Sn2Ge3S5 in Immm / PET-OMAD-S (machine-learned potential) / volume per atom: 20.9 A^3/atom
ordered SnS1.5Se0.5 in Pm / r2SCAN+D3(BJ) / ρ: 4.792 g/cm³ / ⟨dNN⟩: 2.593 Å
C3ClN in P2_1/m / rev-vdW-DF2 / heat of formation: 0.63 eV atom⁻¹
ordered Mg0.5Hg0.5PbAs2 in I-4, on the lattice of MgHgSn2As4 / GGA-PBEsol / calculated electronic band gap: 0.00 eV
GeHfO3 in Pm-3m / BLYP / me*: 0.29 m_e
ordered AgIn0.5Al0.5S0.5Se1.5 in P1 / r²SCAN / heat of formation: -0.66 eV atom⁻¹
PdRb2S2 in Cmc2_1 / GGA-PBEsol / bulk modulus B0: 35 GPa
Pt6Ti2HfMg3 in Cmmm / MACE-MPA-0 (machine-learned potential) (remark: doubtful: it relaxed to a cell whose proportions differ from the given one's by over 8%) / heat of formation: -0.92 eV atom⁻¹
LiMoPO in Pmma, +1.2% biaxial strain in the (100) plane / PBEsol+DMFT / maximum PM-phase persistent d-shell moment: 0.675 Bohr magnetons / max. d-shell μ_inst: 1.858 Bohr magnetons / quasiparticle mass renormalization: 1.638
Hf2NbS3Te3 in P3m1, -3% biaxial strain in the (0001) plane / LDA / electronic density of states near the Fermi level (within about 0.2 eV): 0.519 states/eV per atom
RuO4 in C2/c, at 1 GPa / TASK (remark: doubtful) / directional harmonic mean hole mass ⟨1/mh*⟩⁻¹: 4.733 m_e
AgLaSbF in P4/nmm, -1% uniaxial strain along [001] / AM05 / electronic density of states near the Fermi level (within about 0.2 eV): 0.036 states/eV per atom
C10H10F6ClN2P in C2/m / rVV10 / volume per atom: 11.4 A^3/atom
Sn4Ag3Ni5Zr4 in P-43m / r2SCAN+rVV10 / heat of formation: -0.32 eV atom⁻¹
In4Al3P5As2 in R3m / r²SCAN / volume per atom: 24.1 A^3/atom
orthorhombic perovskite MgGeO3 / r²SCAN / strong-absorption onset (α = 10 μm⁻¹): 4.804 eV / reflectance at 589 nm: 10.06 % / real part of the complex refractive index at 589 nm: 1.929 / optical extinction coefficient at a wavelength of 589 nm: 0.000 / real part of the complex refractive index at 193 nm: 2.192 / optical extinction coefficient at a wavelength of 193 nm: 0.386 [observed: MgGeO3 (phase not stated): refractive index 1.759 (at 589 nm, greatest principal value)]
InCd3 in Pm-3m, +2.4% biaxial strain in the (001) plane, other dimensions held / r²SCAN / lowest ω_opt(Γ) (< 0 if imaginary): 42.03 cm^-1
ordered Sc4GeNSe1.5S0.5 in C2/m / PET-OMAD-S (machine-learned potential) / volume per atom: 17.3 A^3/atom
MoNb2ZrSi4 in R-3m / PET-OMAD-S (machine-learned potential) / bulk modulus B0: 146 GPa
Bi2LuY in P4/mmm, on the lattice of YUBi2 / PET-OMat-S (machine-learned potential) (remark: without LO-TO splitting) / highest Γ-point phonon frequency: 131 cm^-1
Pt6Ag2Zn in Fmmm, +2.4% biaxial strain in the (001) plane / r²SCAN / unit-cell edge length a: 4.000 Å / cell parameter along the b axis: 12.06 Å / unit-cell parameter c: 11.68 Å / ρ: 17.12 g/cm³ / ⟨dNN⟩: 2.762 Å / shortest bond length from Ag to its first coordination sphere: 2.776 Å
K2CdTiO4 in I-4, +1.12% shear strain between [001] and [110] / vdW-DF-C09 (remark: doubtful) / directional harmonic mean hole mass ⟨1/mh*⟩⁻¹: 5.759 m_e
ordered Mg0.5Zn0.5TeO4 in P2 / CHGNet 0.3.0 (machine-learned potential) / GH: 46.26 GPa / VRH Young's modulus: 121.2 GPa / VRH Poisson's ratio: 0.309 / speed of sound (longitudinal, polycrystalline): 5.434 km s⁻¹ / polycrystalline transverse sound velocity: 2.854 km s⁻¹ / elastic-constant Debye temperature TD: 420.7 K
BiIn5Ag2Ni2 in P3m1, +1.5% biaxial strain in the (0001) plane / HSE06 (remark: doubtful) / electronic density of states near the Fermi level (within about 0.2 eV): 0.329 states/eV per atom